Calculated properties

PtPdSi2 (Pm) / RPBE / energy of formation -0.5 eV/atom
Sn₄GeS₃Te₂ (R3m) / DFT-r2SCAN (remark: doubtful: it includes the strain energy of another functional's geometry) / energy of formation -0.3 eV/atom